formula; symmetry; case; experiment; theory; remark; result
NiCu2Sn; P-6m2, hexagonal; -; -; r2SCAN; -; "mass per unit volume 8.042 g/cc; mean distance to the closest neighbouring atom 2.419 Å; lattice parameter a 3.884 Å; length of lattice vector c 4.813 Å; mean distance d_avg of the 6 nearest atoms from the Ni site 2.519 Å"
TaSbF; P3m1; -; -; PBE+D3(BJ); -; "mass per unit volume 9.777 g/cc; mean distance to the closest neighbouring atom 2.493 Å; lattice parameter a 3.036 Å; mean distance d_avg of the 3 nearest atoms from the Sb site 2.932 Å"
TiSiO4 (titanium orthosilicate); C2, monoclinic; -; -; PBE; -; "mass per unit volume 1.853 g/cc; mean distance to the closest neighbouring atom 1.674 Å; lattice parameter a 5.628 Å; unit-cell edge length b 9.749 Å; length of lattice vector c 9.142 Å; conventional-cell β 90.01 °"
Sr2TiSnO6; Fm-3m; -; -; PBEsol; -; "mass per unit volume 5.764 g/cc; mean distance to the closest neighbouring atom 2.126 Å; lattice parameter a 7.961 Å; mean distance d_avg of the 12 nearest atoms from the Sr site 2.815 Å"
Ce4AuCdCu2; Pmmm, orthorhombic; -; -; PBE; -; "mass per unit volume 9.156 g/cc; mean distance to the closest neighbouring atom 2.962 Å; lattice parameter a 4.270 Å; unit-cell edge length b 6.465 Å; length of lattice vector c 6.550 Å; mean distance d_avg of the 12 nearest atoms from the Cd site 3.314 Å"
A15 V3Si; Pm-3n; +1% biaxial strain in the (001) plane; unstrained V3Si (A15, Pm-3n): density = 5.7 g/cm³; PBEsol; -; "mass per unit volume 5.919 g/cc; mean distance to the closest neighbouring atom 2.374 Å; shortest V–X distance (X in the first shell) 2.300 Å; largest V–ligand distance in the first coordination shell 2.877 Å; strain perpendicular to the (001) plane -1.117 %"
RuPtAgAl; P42/mmc, tetragonal; -; -; PBEsol; -; "mass per unit volume 12.23 g/cc; mean distance to the closest neighbouring atom 2.684 Å"
cuprite (cuprous oxide); -; (001)-plane biaxial strain: +1.2%; unstrained Cu2O (cuprite, Pn-3m): density = 6.14 g/cm³ (from specific gravity); r2SCAN; -; "mass per unit volume 6.140 g/cc; mean distance to the closest neighbouring atom 1.846 Å; shortest Cu–X distance (X in the first shell) 1.846 Å; largest Cu–ligand distance in the first coordination shell 1.846 Å; strain perpendicular to the (001) plane -2.047 %"
Ga4TeSe2S; P3m1, trigonal; P3m1 ordering, 25% unlike pairs; -; PBE+D3(BJ); -; "mass per unit volume 4.940 g/cc; mean distance to the closest neighbouring atom 2.473 Å; lattice parameter a 3.819 Å; length of lattice vector c 31.76 Å"
Ba2FeNbO6 (barium iron niobate); Fm-3m, cubic; -; -; r2SCAN; -; "mass per unit volume 6.453 g/cc; mean distance to the closest neighbouring atom 2.181 Å; lattice parameter a 8.116 Å; minimum distance from Fe to any other atom 2.057 Å"
CeLaFe2Pb2; P4mm; -; -; PBEsol; doubtful; "mass per unit volume 9.377 g/cc; mean distance to the closest neighbouring atom 2.801 Å; lattice parameter a 4.561 Å; length of lattice vector c 6.853 Å; mean distance d_avg of the 4 nearest atoms from the Pb site 2.720 Å"
MoPtSe4; P2/m, monoclinic; -; -; rVV10; -; "mass per unit volume 7.500 g/cc; mean distance to the closest neighbouring atom 2.581 Å; lattice parameter a 5.587 Å; unit-cell edge length b 3.616 Å; length of lattice vector c 6.652 Å; conventional-cell β 91.25 °"